Task: estimate the rev-vdW-DF2 result for the surface step CHCHCHCHCHCH* + O* → CHCHCHCCHCH* + OH* on the (100) face of rhodium.
Answer: C-H distance in the transition state (breaking bond) 1.38 Å, H-O distance in the transition state (forming bond) 1.24 Å, magnitude of the transition state's imaginary frequency (rigid slab) 1435 cm-1, net Bader charge on the adsorbate in the transition state -1.14 e and zero-point correction to the forward barrier -0.16 eV